First-principles data

At the HSE06 hybrid DFT level, RaSr₂(O₂)₃ [C2/m] shows a computed least direct gap of 4.24 eV and a computed band gap with spin-orbit coupling of 4.25 eV.
At the HSE06 hybrid DFT level, PdTiF₈ [C2] shows a computed least direct gap of 3.65 eV and a computed band gap with spin-orbit coupling of 3.52 eV.
According to r2SCAN meta-GGA, WNi₆Sn [P2₁/m] has a bulk modulus of 217 GPa.
At the r2SCAN meta-GGA level, TiMoN₂ [P6₃/mmc] shows a shear modulus of 139 GPa and a Young's modulus of 364 GPa.